## clean amorphous Al$_2$O$_3$ surface, surface Al atom (bonded to 5 O; 2.4 Å below the adsorbate-free surface's top heavy atom) beside reacted AlMe3 (split into C2H6Al (on Al and O) and CH3 (on Al)), adsorbed at an areal density of 0.90/nm²
HSE06 ΔSCF on r²SCAN+rVV10 geometries results
remark: its lab check passed, but had no case like this; one small patch, and a learned potential made the glass; its calibration, in a metal, may not carry over; other products may be lower
Al 2p3/2 core-level binding energy (CLBE, from the surface's pre-adsorption vacuum level, aligned to one measured peak): 79.96 eV